Calculated properties

Formula & Symmetry & Case & lab value & Functional & Remark & Result \\
\hline
cubic Cs2NaFeF6 & Fm-3m & - & - & CHGNet 0.3.0 (machine-learned potential) & - & bulk elastic modulus 34 GPa \\
orthorhombic ScNbO4 & Cmmm & - & - & MACE-MPA-0 (machine-learned potential) & - & G_VRH 81.31 GPa; Hill-averaged Young's modulus 210.9 GPa \\
wurtzite CdSe & P63mc & - & bulk modulus 53.7 GPa (wurtzite) & SevenNet-0 (machine-learned potential) & - & bulk elastic modulus 44 GPa \\
La2Ni2In & P4/mbm & +3.38% shear strain between [100] and [001] & - & r2SCAN & - & average DOS within approximately ±0.2 eV of the Fermi level 0.665 states/eV per atom; E(ε) − E(0) 2.957 meV/atom; τ 1.242 GPa \\
rhombohedral Hf2CAs & R-3m & - & - & PET-OMAD-S (machine-learned potential) & - & wavenumber of the lowest-lying optical phonon at the Brillouin zone centre (negative if imaginary) 115.6 1/cm \\
rhombohedral SiGe & R-3m & - & - & PW91 & - & volume 22 A^3/atom \\
monoclinic Ge2STe & Cm & (001)-plane biaxial strain: +1% & - & GLLB-SC & - & direction-averaged hole mass m_h (harmonic mean) 0.344 mₑ \\
tetragonal Ba2SrHf3O9 & P4/mmm & - & - & r2SCAN & - & wavenumber of the lowest-lying optical phonon at the Brillouin zone centre (negative if imaginary) 41.61 1/cm \\
trigonal BAl3P2As2 & P3m1 & - & - & PET-OMAD-S (machine-learned potential) & - & formation energy from the elements -0.3 eV per atom \\
monoclinic AgCu2Sn & Pm & +3.6% [001] uniaxial strain, lateral dimensions fixed & - & r2SCAN & doubtful & E(ε) − E(0) 5.988 meV/atom \\
tetragonal Cu2CdTiS4 & I-42m & - & - & HSEsol & - & theoretical minimum direct band gap 1.910 eV \\
monoclinic Mg2TiFe3O8 & C2/c & - & - & PBE+U & - & maximum site-projected spin moment 4.310 μB \\